DFT results

Formula & Symmetry & Method & Bulk modulus [GPa] \\
\hline
Cd$_2$HgTe$_4$Zn & No. 8 & DFT-PBEsol & 43 \\
cadmium gallate & No. 74 & HISS & 202 \\
Br$_6$GeSr & No. 225 & BEEF-vdW & 17 \\
Cu$_2$Ni$_3$W & No. 123 & DFT-PBEsol & 220 \\
TaPtSi & Pnma & DFT-PBEsol & 244 \\
Al$_2$As$_5$Ga$_2$In & No. 8 & PET-OMat-S (machine-learned potential) & 60 \\
Cu$_3$Sn$_4$ & No. 12 & DFT-PBEsol & 83 \\
Ag$_2$BaSb$_2$Sr & No. 164 & DFT-PBEsol & 47 \\